rev-vdW-DF2//r2SCAN+rVV10 run on MgCl2(10-14), ligand transfer Cl* + BBr3 → Br* + BClBr2, which hands Br to a top Mg atom (originally bonded to 5 Cl), surface area of 1.56 nm² per cell (remark: not checked against measurements) finished: adsorption energy before reaction (negative if bound) = -0.55 eV, reaction energy (from the separated reactants to the separated products) = -0.10 eV, reaction energy (from the separated reactants to the adsorbed products, before desorption) = -0.42 eV, desorption energy of the gaseous product = 0.32 eV
LAK on r2SCAN geometries run on amorphous GaZnO_x (Ga/Zn = 5/1), O atom (bonded to 3 Ga; 3.00 Å from the defect) at an O vacancy (charge 0; the missing O was bonded to 3 Ga; nearest metals Ga at 1.5 Å, Ga at 1.6 Å, Ga at 2.1 Å, Ga at 3.6 Å and Ga at 3.7 Å) (remark: such values missed their lab check; a learned potential made the glass) finished: quadrupole coupling C_Q of ¹⁷O = 5.82 MHz
harmonic transition-state theory on optB88-vdW//rev-vdW-DF2 run on the reaction HCl* → Cl* + H* on Al/Rh-terminated RhAl(110) precovered with 8.9 O per nm², 1.01 nm² cell (remark: the same calculation in rev-vdW-DF2 missed its lab check on clean surfaces' barriers; the surface itself rearranges; the saddle has no imaginary mode on a rigid slab; may include a further rebuilding of the surface) finished: log10 of the backward rate constant in s⁻¹ (300 °C, per site at unit coverages) = 2.1
PBEsol on r2SCAN geometries run on Ni3Si [No. 221], Os_{Si} defect, chemical-potential range limited by precipitation of the pure elements or by vacancies forming spontaneously, without other compounds as competing phases (remark: not checked against measurements) finished: solution energy (Ni-rich, Os from bulk Os) = 1.27 eV, solution energy (Si-rich, Os from bulk Os) = 3.38 eV
HSE06 on r2SCAN geometries run on C [Fd-3m], C vacancy at the Frank partial of interstitial type, Burgers vector 1/3⟨111⟩, line along ⟨110⟩, fault plane (111), core structure: 5/7 ring, with every atom fourfold, one defect per 10.1 Å of line (remark: the same calculation in r2SCAN missed its lab check in Si) finished: binding energy to the dislocation (positive if they attract, Fermi level at mid-gap, charge 0 at the core and -1 in the bulk) = 6.67 eV, binding energy to the dislocation (positive if they attract, charge 0) = 7.05 eV, binding energy to the dislocation (positive if they attract, charge -1) = 5.70 eV
binary-encounter-Bethe (BEB) theory on G0W0 levels//ωB97X-D3(BJ) run on gaseous Hf(CF3)Cl3, name: trichloro(trifluoromethyl)hafnium (remark: not checked against measurements) finished: electron-impact ionization rate coefficient (Maxwellian electrons, kT = 2 eV) = 1.8e-16 m³/s, electron-impact ionization rate coefficient (Maxwellian electrons, kT = 3 eV) = 2.1e-15 m³/s, electron-impact ionization rate coefficient (Maxwellian electrons, kT = 5 eV) = 1.8e-14 m³/s, electron-impact ionization rate coefficient (Maxwellian electrons, kT = 10 eV) = 1.1e-13 m³/s
ωB97M-V/SMD//B3LYP-D4 with 12 explicit outer waters run on aqueous H⁺ dissociation ([Hg(SO4)(H2O)5] = [Hg(SO4)(OH)(H2O)2]⁻ + 2 H2O + H⁺), ligand, in any protonation state: sulfate (remark: this method missed its lab check; the method's mean absolute error on like measurements is 1.6 log units) finished: pKa at 25 °C = 6.2, standard Gibbs energy of reaction at 25 °C = 35.1 kJ/mol
RPBE run on Al diffusion along the coincidence interface of Ru(0001) with Ti-terminated TiN(111), matched at 16:13 surface cells, rotated by 13.9°, TiN strained by 0.3% and 0.3% (remark: the same calculation in r2SCAN missed its lab check; an idealized interface) finished: segregation energy from its most stable site in bulk Ru (negative if bound) = -0.25 eV
DD-r2SCAN run on monoclinic ZrO2, C_{i} defect, N↑ − N↓ equivalent to 1 μB at q = +3 and 0 μB at q = +2, higher-lying local minimum at q = +3 (remark: one charge is never the lowest (negative U); the host also self-traps holes; such barriers missed their lab check, and real ones can be far lower) finished: Marcus capture barrier (hole capture at charge +2) = 0.00 eV
rev-vdW-DF2//r2SCAN+rVV10 run on six-coordinate site of α-AlF3(01-12), reaction Al(tfac)* + 2 F* → Al vacancy + AlF2(tfac)(g) (tfac = trifluoroacetylacetonate) at a top Al atom (originally bonded to 6 F), surface area of 1.92 nm² per cell (remark: not checked against measurements) finished: desorption energy of the etch product = 5.04 eV
DFT-HSE06 run on wurtzite BeO [P63mc], interstitial Fe (remark: a lower state may be missing; the guest may have taken a host atom's site; this method missed its lab check on levels) finished: zero phonon line (electron capture at charge +2) = 5.20 eV, relaxation energy (electron capture at charge +2) = 1.08 eV, mean phonon energy (electron capture at charge +2) = 106 meV, lower bound on the Huang Rhys factor (electron capture at charge +2) = 10.1, classical barrier to nonradiative capture (electron capture at charge +2) = 3.95 eV, emission peak if radiative (electron capture at charge +2) = 4.13 eV
r2SCAN with a full core hole run on amorphous phase of In-Ga-Zn-O with 2:3:1 cation stoichiometry, O atom (neighbours Zn at 1.96 Å (which has 4 O), In at 2.11 Å (5 O), In at 2.23 Å (6 O), In at 2.46 Å (5 O); 2.14 Å from the defect) at an O vacancy (charge +2; the missing O was bonded to 2 In and 1 Ga; nearest metals In at 1.7 Å, Ga at 2.1 Å, In at 2.5 Å, Ga at 2.8 Å and Zn at 3.0 Å) (remark: such values missed their lab check; a learned potential made the glass; includes a lasting rearrangement of the glass) finished: shift of the onset of the O K-edge absorption (relative to the same atom without the defect) = -0.02 eV, shift of the centroid of the O K-edge absorption (relative to the same atom without the defect) = -0.41 eV
DFT-r2SCAN run on silver at the coincidence-lattice interface between the (111) face of Cu and the (110) face of W, minimum-energy site, one solute / 1.11 nm², 10:8 surface supercell match, θ = 5.3°, W strains -0.3% and -2.3% (remark: an idealized interface, with no sites tried inside the W) finished: shortest Ag-Cu distance from the solute = 2.57 Å, Bader charge of the Ag solute = -0.17 e, Voronoi volume of the Ag solute = 12.5 Å³
ωB97M(2)//PBE0-D3(BJ) run on gas-phase reaction CH2CCHCHCHCCH → CH2CCCHCHCCH + H (remark: not checked against measurements) finished: reaction enthalpy at 298 K = 361.7 kJ/mol
BEEF-vdW on rev-vdW-DF2 geometries run on pristine (110) facet of Ta, ordered monolayer of the phosphonic acid C11H23O3P (R-PO(OH)2 → RPO3H* + ½ H2, R = undec-10-enyl), coverage 4.35 molecules nm⁻², 1 per surface cell (remark: this kind of calculation missed its lab check; such changes were mostly too negative) finished: change in work function on coating = -2.14 eV
DD-r2SCAN run on wurtzite GaN [P63mc], Fe on Ga's site next to a vacancy of Ga, net spin 2 μB at charge 0 and 3 μB at charge -1 (remark: the spin is unsure; may be a broken-symmetry spin state; such values missed their lab check) finished: relaxation energy (charge 0, from the geometry of charge -1) = 0.54 eV, Huang Rhys factor (charge 0, from the geometry of charge -1) = 13, effective phonon energy (charge 0, along the 0/-1 configuration coordinate) = 35 meV, relaxation energy (charge -1, from the geometry of charge 0) = 0.48 eV, Huang Rhys factor (charge -1, from the geometry of charge 0) = 11, effective phonon energy (charge -1, along the 0/-1 configuration coordinate) = 38 meV
optB88-vdW on rev-vdW-DF2 geometries run on pristine (111) facet of Ir, ordered monolayer of the carboxylic acid C12H24O3 (R-COOH → RCOO* + ½ H2, R = 11-hydroxyundecyl), coverage 3.93 molecules nm⁻², 1 per surface cell (remark: not checked against measurements; a thicker slab probably binds a little more strongly) finished: reaction energy per molecule (from the uncoated surface and the gas, negative if favourable) = -2.13 eV
HISS run on silicon dangling bond back-bonded to three N atoms with an Br atom added, near the interface of SiO2 on Si3N4, depth in a-Si3N4 = 6.8 Å, relative to interface 1 (remark: one site in one model; the site was built around H, so may be tight; a lower structure may be missing; not checked against measurements) finished: passivation reaction energy (negative if exothermic) exchanging atoms with Br2 molecules (Fermi level at mid-gap of amorphous Si3N4) = -0.09 eV, passivation reaction energy (negative if exothermic) from HBr, releasing 1/2 H2 (Fermi level at mid-gap of amorphous Si3N4) = 0.47 eV
DFT-r2SCAN run on amorphous phase of In-Ga-Zn-O with 1:4:1 cation stoichiometry, Zn atom (with a share of the trapped electrons; neighbours O at 1.96, 1.99 and 2.04 Å; nearest metal Ga at 2.39 Å; 4.61 Å from the defect) at an O vacancy holding one H (charge -1; as H on metal; the missing O was bonded to 1 In, 1 Ga and 2 Zn; nearest metals Zn at 1.9 Å, Zn at 2.0 Å, Ga at 2.2 Å, In at 2.2 Å and Ga at 3.4 Å) (remark: not checked against measurements; a learned potential made the glass; metals trap two of the electrons, and in HSE06 such forms are almost never as stable as charge +1; includes a lasting rearrangement of the glass; without the cell's charged background, about 0.2 eV higher per unit of positive charge; with the core hole its sign may differ) finished: initial-state Zn 1s binding-energy shift (relative to its element's mean in the defect-free film) = 0.60 eV, initial-state Zn 1s binding-energy shift (relative to the same atom without the defect) = 0.37 eV
PBEsol on HSE06 geometries run on 4H-SiC [P63mc], Ga on Si's site next to Mg on Si's site, 4H polytype, charge -1, spin 1, on the hexagonal site of Si and the quasi-cubic site of Si, about C1 symmetry, nucleus: Si with 4 C at 1.85 to 1.89 Å, 3.76 Å from the atom with the most spin (remark: the ground state is unsure) finished: net spin on the atom (in its Voronoi cell) = 0.007 electrons
DFT-r2SCAN run on am-Ga2O3, Ga atom (bonded to 4 O at 1.83 to 1.87 Å), sample 5, generated by quenching, no defect introduced (remark: such values missed their lab check; a learned potential made the glass) finished: quadrupole coupling C_Q of ⁷¹Ga = -18.5 MHz, field-gradient asymmetry η = 0.52
DFT-HSE06 run on monoclinic HfO2 [No. 14], nearest-neighbor Ta_{Hf}–C_{O} pair, charge +2, spin 1/2, on the O site with 3 Hf at a mean 2.08 Å, about C1 symmetry, nucleus: O with 1 Ta at 2.01 Å and 2 Hf at 2.11 to 2.20 Å, 2.6 Å from the atom with the most spin finished: net p spin on the atom (in its PAW sphere) = 0.041 electrons
ωB97M-V//ωB97X-D3(BJ) run on gas-phase protolysis Sc(Me-amd)3 + CH3OH → Sc(Me-amd)2(CH3O) + HMe-amd, HMe-amd: N,N'-dimethylacetamidine, Me-amd: N,N'-dimethylacetamidinate (remark: this method missed its lab check on activation energies; the saddle lies below the separated products) finished: activation enthalpy at 298 K (from separated reactants, singlet path) = -50.8 kJ/mol
binary-encounter-Bethe (BEB) theory on G0W0 levels//ωB97X-D3(BJ) run on gaseous Ni(CO)2, name: dicarbonylnickel (remark: not checked against measurements) finished: total electron-impact ionization cross section at 50 eV = 9.26 Å², total electron-impact ionization cross section at 70 eV = 10.4 Å², total electron-impact ionization cross section at 100 eV = 10.8 Å², total electron-impact ionization cross section at 200 eV = 9.83 Å², total electron-impact ionization cross section at 500 eV = 6.63 Å², total electron-impact ionization cross section at 1000 eV = 4.29 Å²